Simulation summary

formula; space group; case; functional; remark; PL band maximum ħω_max for radiative capture of a CBM electron in charge state +1 [eV]
ordered Mg0.125Zn0.875Se; F-43m, #216; iridium atom occupying a magnesium lattice site (Ir(Mg)), ordered alloy; r2SCAN with HSE06 band edges; such peaks were too low in GaN; 1.32